First-principles data

gas-phase reaction Li(mmp) → Li + mmp, mmp: 1-methoxy-2-methyl-2-propoxo by a collision-limit estimate on PBE0-D3(BJ) (remark: not checked against measurements) => upper bound on log10(k∞/s⁻¹) at 200 °C -26.1, upper bound on log10(k∞/s⁻¹) at 300 °C -18.6, upper bound on log10(k∞/s⁻¹) at 400 °C -13.3
gas-phase dissociation CF3CH=CHCF3⁺ → CF3CHCCF3 + H⁺, parent molecule: (E)-1,1,1,4,4,4-hexafluoro-2-butene by ωB97M-V//ωB97X-D3(BJ) (remark: not checked against measurements) => E_diss at 0 K 6.96 eV
alpha-Al2O3 (space group R-3c), interstitial C, charge +4 by PBEsol => minimum principal value of the onsite force-constant tensor Φ_ii of the carbon atom 21.5 eV/Å², on-site IFC of C (intermediate axis) 71.1 eV/Å², on-site force constant of C along the stiffest direction 71.1 eV/Å²
pair of neutral Cd and In atoms in vacuum, most stable electronic state found within the spin-unrestricted approach by scalar-relativistic ωB97M-V (remark: unlike r2SCAN's) => net number of unpaired electrons at 0.5 Å 3